Crystal, Space group, Case, Theory, Remark, Result
an O vacancy holding one H in amorphous Sn-Zn oxide (Sn:Zn = 2:1), -, mean over sites, DD-PBE0, "a learned potential made the glass; not checked against measurements; some of its traps are shallow in r2SCAN, and may ionise in a larger cell; at some sites another trap is over 1 eV lower", "transition level below conduction band (+1/-1) -0.45 eV; transition level below conduction band (+1/-1, after any downhill hop at each charge) -0.66 eV"
α-cristobalite SiO2(101) surface with 4.9 single silanol groups/nm², -, "reaction O-Zr(C5H5)(NMe2)2* + NH3 → O-Zr(NH2)(NMe2)2* + CpH (co-reactant's ligand exchange; following O-H* + ZrCp(NMe2)3 → O-Zr(C5H5)(NMe2)2* + HNMe2; the grafted Zr is bonded to one O of the surface), 1.63 nm² cell", r2SCAN+rVV10, -, zero-point correction to the activation barrier (from the adsorbed state) -0.20 eV; zero-point correction to the transition-state energy (relative to the separated reactants) -0.10 eV; zero-point correction to the adsorption energy before reaction 0.10 eV; zero-point correction to the reaction energy (from the separated reactants to the separated products) -0.04 eV
BN, "F-43m, cubic", bromine dopant on a nitrogen site, HSE06, -, emission width at 300 K (hole capture at charge +1) 0.81 eV
wurtzite AlN with Li on 4.17% of the cation sites and P on 4.17% of the cation sites, -, "stress-free, one quasi-random Al44Li2P2N48 cell, lowest unconstrained path found for polarization reversal in 48 formula units", HSE06 on r2SCAN+rVV10 geometries, -, calculated band gap (at the transition state) 4.21 eV
amorphous InZnO_x (In/Zn = 1/1), -, "H atom (neighbours Zn at 1.58 Å (which has 2 O), In at 2.15 Å (5 O), In at 2.42 Å (4 O); nearest O at 2.51 and 2.52 Å) at an O vacancy with one H 2.0 Å away (charge -1; as H on metal; the missing O was bonded to 1 In and 3 Zn; the metals nearest to the vacant site are In at 1.6 Å, Zn at 1.9 Å, Zn at 2.1 Å, Zn at 2.6 Å and Zn at 3.3 Å)", r2SCAN, "such values missed their lab check, which had only other elements; a learned potential made the glass; it may ionize in a larger cell; metals trap two of the electrons, and in HSE06 such forms are almost never as stable as charge +1", quadrupole coupling C_Q of ²H 0.071 MHz; field-gradient asymmetry η 0.11
hydroxyl-terminated beta-Ga2O3 (010) surface carrying 5.8 OH/nm² at terminal sites and 5.8 OH/nm² at bridging sites, -, "O atom (in C2H6GaO3; bonded to O and Ga, and to Ga of the surface) of the adsorbed product of the step O-GaMe2* + O3 → O-GaMe(OOOMe)* (earlier: GaMe3 binds at O-H and loses Me as CH4), coverage 0.73 per nm²", PBEsol ΔSCF on r2SCAN+rVV10 geometries, "its lab check passed, but had no case like this; the product may have lower forms", "core-level O 1s binding energy (from the vacuum level of the adsorbate-free surface, calibrated to one measured line) 537.37 eV; core-level O 1s binding-energy shift (relative to the substrate's own line) 1.60 eV"
reactant complex (RC) for the ligand-exchange reaction TiH3F + AlH3 → TiH4 + AlH2F in the gas phase, -, singlet, PBE0-D3(BJ)//ωB97X-D3(BJ), not checked against measurements, enthalpy at 298 K relative to the separated reactants -159.7 kJ/mol
the reaction H2O* + I* → HI* + OH* on Si-terminated Mo5Si3(110), -, -, harmonic transition-state theory on RPBE//rev-vdW-DF2, -, "log10 of the forward rate constant in s⁻¹ (200 °C, per site at unit coverages) 2.3; log10 of the forward rate constant in s⁻¹ (300 °C, per site at unit coverages) 4.0; log10 of the forward rate constant in s⁻¹ (400 °C, per site at unit coverages) 5.2; log10 of the backward rate constant in s⁻¹ (300 °C, per site at unit coverages) 12.8"
the sublimation Zr2(C8H20N2Si)4(s) → Zr2(C8H20N2Si)4(g) (C8H20N2Si has SMILES CC(C)[N-][Si](C)(C)[N-]C(C)C), -, "molecular crystal, space group P21/c, 4 formula units per primitive cell", r2SCAN-D4//rev-vdW-DF2, the same calculation in rev-vdW-DF2 missed its lab check on differences between like compounds, static sublimation energy (no vibrations) 160.2 kJ/mol; sublimation enthalpy at 298 K (estimated as the static energy minus 2RT) 155.3 kJ/mol; D4 dispersion part of the static sublimation energy 128.9 kJ/mol
Hf–N bond breaking by OH⁻(aq) in the Hf(OH)3-NHHf(OH)3 cluster model of an oxidized Hf nitride surface, -, "3 further explicit waters, etchant at 1 mol/L, hydrolysis", ωB97M-V/SMD//B3LYP-D4, "this method missed its lab check; includes the metal's uptake of water; the metal may hold too few waters; forms with a further bridge, which can be much lower, were left out", "Gibbs energy of the reactant complex relative to the separated reactants (25 °C) -211.4 kJ/mol; Gibbs energy of the transition state relative to the separated reactants (Hf-N breaks, 25 °C) -151.4 kJ/mol; Gibbs energy of the product complex relative to the separated reactants (25 °C) -234.8 kJ/mol"
(2×2) adatom and rest-atom reconstruction of bare Si(111), -, "B atom (in BCl2; bonded to 2 Cl, and to Si of the surface) of reacted BCl3 (split into BCl2 (on Si) and Cl (on Si)), coverage 0.65 per nm²", PBEsol ΔSCF on r2SCAN+rVV10 geometries, "not checked against measurements; the real surface's full reconstruction is left out; other products may be lower; less sure, as electrons probably drifted into a level that the hole pulls down", core-level B 1s binding-energy shift (relative to B bonded to 3 Cl in gaseous BCl3) -4.07 eV
amorphous In-Ga-Zn oxide (In:Ga:Zn = 10:1:1), -, "O atom (bonded to 3 In at 2.05 to 2.12 Å), defect-free, quenched sample 5", r2SCAN with semicore states, such values missed their lab check; a learned potential made the glass, quadrupole coupling C_Q of ¹⁷O 4.27 MHz
Ni, Fm-3m, "He migration by the interstitial mechanism, path: the lowest for long-range travel", RPBE, this method missed its lab check, migration barrier at a hydrostatic volume change of -1.5% 0.111 eV; migration barrier at a hydrostatic volume change of +1.5% 0.119 eV; migration barrier at -2% biaxial strain in the (111) plane in the most favourable orientation 0.098 eV; migration barrier at -1% strain under uniaxial stress along [100] in the most favourable orientation 0.113 eV; migration barrier at +1% strain under uniaxial stress along [100] in the most favourable orientation 0.115 eV
amorphous phase of In-Ga-Zn-O with 2:1:3 cation stoichiometry, -, "O atom (bonded to 2 In and 1 Zn; 3.58 Å from the defect) at an O vacancy (charge 0; the missing O was bonded to 2 In, 1 Ga and 1 Zn; nearest metals In at 1.7 Å, Zn at 1.9 Å, Ga at 2.1 Å, In at 2.7 Å and Zn at 3.7 Å)", LAK on r2SCAN geometries, such values missed their lab check; a learned potential made the glass, quadrupole coupling C_Q of ¹⁷O 4.47 MHz
tetragonal BaTiO3, P4mm, Al on Ba's site, HSE06, the perfect host is probably unstable at 0 K; the host's gap is unsure; this method missed its lab check, transition level below conduction band (+1/0) 0.00 eV
reaction Ir(CH2CHCHCH2)(Cp)* + O* → Ir(cyclo[CCHCHCHCH])(CH2CHCHCH2)* + OH* on Ir(100), -, -, harmonic transition-state theory on RPBE//rev-vdW-DF2, "an adsorbate's ring lies on the surface, and has nearly left its metal", "log10 of the backward rate constant in s⁻¹ (300 °C, per site at unit coverages) -18.5"